First-principles data

When PdSn₄ in Ccce is calculated with DFT-r2SCAN (remark: doubtful), the density of electronic states g(E) within roughly 0.2 eV on either side of the Fermi level is 0.381 states/eV per atom.

When Rh₅Cu₂ in Immm (+1.2% uniaxial deformation along [001]) is calculated with HSE12s, the density of electronic states g(E) within roughly 0.2 eV on either side of the Fermi level is 0.719 states/eV per atom, the elastic strain energy is 1.403 meV/atom and the applied uniaxial stress (σ > 0 for tension) is 2.842 GPa.

When Ta₃Re₄Si in Pmmm (same cell size and shape as V₃Re₄Si) is calculated with DFT-PBEsol, the density of electronic states g(E) within roughly 0.2 eV on either side of the Fermi level is 0.456 states/eV per atom.

When ordered Mg₁.₅Hg₀.₅Ag in P4/mmm is calculated with SCAN, the density of electronic states g(E) within roughly 0.2 eV on either side of the Fermi level is 0.275 states/eV per atom.

When α′-Ag₃In (+2.4% uniaxial deformation along [110]) is calculated with DFT-PBEsol, the density of electronic states g(E) within roughly 0.2 eV on either side of the Fermi level is 0.287 states/eV per atom, the average vF is 12.24 10⁵ m/s, the elastic strain energy is 1.814 meV/atom and the applied uniaxial stress (σ > 0 for tension) is 1.475 GPa.

We ran DFT-PBEsol on CrCo in Pnma and found that its density of electronic states g(E) within roughly 0.2 eV on either side of the Fermi level is 1.168 states/eV per atom and its relative total energy (P4/mmm phase taken as zero) is 40.63 meV/atom.

When LuYAsSb in R3m (same cell size and shape as LaYAsSb) is calculated with OFR2, the density of electronic states g(E) within roughly 0.2 eV on either side of the Fermi level is 0.114 states/eV per atom.

We ran DFT-r2SCAN on La2CoNiCu2Si4 in P4mm (remark: doubtful) and found that its density of electronic states g(E) within roughly 0.2 eV on either side of the Fermi level is 0.496 states/eV per atom.

We ran BEEF-vdW on RhCo₄Ga₅ in P4/mmm (-0.5% uniaxial deformation along [001]) and found that its density of electronic states g(E) within roughly 0.2 eV on either side of the Fermi level is 0.464 states/eV per atom, its spin polarization near the Fermi level is 30.25 % and its maximum spin magnetic moment on a single atom is 0.285 μ_B.

We ran DFT-r2SCAN on SrCrO₂ in P4/mmm (remark: not the ground state) and found that its density of electronic states g(E) within roughly 0.2 eV on either side of the Fermi level is 0.220 states/eV per atom, its average vF is 1.438 10⁵ m/s, its spin polarization near the Fermi level is 83.46 % and its maximum spin magnetic moment on a single atom is 3.507 μ_B.

When Ca₂Mg₅Si₃ in P4mm (same cell size and shape as Sr₂Mg₅Si₃) is calculated with DFT-r2SCAN, the density of electronic states g(E) within roughly 0.2 eV on either side of the Fermi level is 0.223 states/eV per atom.

When Ru₂NiAl₃ in P4/mmm (+0.8% uniaxial deformation along [001]) is calculated with vdW-DF2, the density of electronic states g(E) within roughly 0.2 eV on either side of the Fermi level is 0.531 states/eV per atom.

We ran vdW-DF on HfTi₂Ga₄ in Immm and found that its density of electronic states g(E) within roughly 0.2 eV on either side of the Fermi level is 0.489 states/eV per atom.

We ran DFT-PBEsol on Ni₂AgRu₄ in Imm2 and found that its density of electronic states g(E) within roughly 0.2 eV on either side of the Fermi level is 0.983 states/eV per atom.

When TaTiW4 in C2/m is calculated with DFT-r2SCAN, the density of electronic states g(E) within roughly 0.2 eV on either side of the Fermi level is 0.666 states/eV per atom.

When MnSe in P-3m1 is calculated with DFT-HSE06 (remark: not the ground state), the density of electronic states g(E) within roughly 0.2 eV on either side of the Fermi level is 0.384 states/eV per atom, the spin polarization near the Fermi level is 7.02 % and the maximum spin magnetic moment on a single atom is 4.242 μ_B.